Calculated properties

According to PBEsol, TiSiO4 in F-43m (started as I-4) has a density of 1.880 g/cm³, a mean distance to the nearest neighbour of 1.655 Å, a lattice constant a of 7.908 Å and a shortest distance from Ti to another atom of 1.797 Å.
At the PBEsol level, trigonal Zn2HgS3 in P3m1 shows a density of 5.584 g/cm³, a mean distance to the nearest neighbour of 2.362 Å, a lattice constant a of 3.889 Å, a lattice constant c of 19.41 Å and a mean distance from the Zn site to its 4 nearest neighbours of 2.348 Å.